Computed values

[harmonic transition-state theory on RPBE//rev-vdW-DF2] reaction Rh(EtCp)(chd)* → Rh(cyclo[C(CHCH3)CHCHCHCH])(chd)* + H* on Rh(211) precovered with 7.9 O per nm², 1.78 nm² cell, chd: 1,3-cyclohexadiene (remark: the layer rearranges into a higher form than its reference, and a lower one may exist; may be too fast, as any rise to the separated fragments isn't counted): decadic logarithm of the reactive sticking coefficient at 300 °C in the absence of blocking by the layer = -28.7
[harmonic transition-state theory on rev-vdW-DF2] conversion of adsorbed HCHO to adsorbed HCO plus adsorbed hydrogen on Ru(0001) covered beforehand by 1.3 hfac per nm², 1.59 nm² cell, hfac: hexafluoroacetylacetonate (remark: this method missed its lab check on clean surfaces' barriers; any barrier to entering the layer is left out): decadic logarithm of the reactive sticking coefficient at 300 °C in the absence of blocking by the layer = 0.0
[harmonic transition-state theory on optB88-vdW//rev-vdW-DF2] the reaction HCOOH* → COOH* + H* on Mo(110) precovered with 10.7 CO per nm², 1.12 nm² cell (remark: the same calculation in rev-vdW-DF2 missed its lab check on clean surfaces' barriers; the barrier may be too high, as the path starts above the reactants' lowest state; any barrier to entering the layer is left out): decadic logarithm of the reactive sticking coefficient at 300 °C in the absence of blocking by the layer = -7.1
[harmonic transition-state theory on r²SCAN+rVV10//rev-vdW-DF2] conversion of adsorbed CH3CH2OH to adsorbed CH2CH2OH plus adsorbed hydrogen on Ir(111) covered beforehand by 1.9 hfac per nm², 1.61 nm² cell, hfac: hexafluoroacetylacetonate (remark: the same calculation in rev-vdW-DF2 missed its lab check on clean surfaces' barriers; any barrier to entering the layer is left out): decadic logarithm of the reactive sticking coefficient at 300 °C in the absence of blocking by the layer = 0.0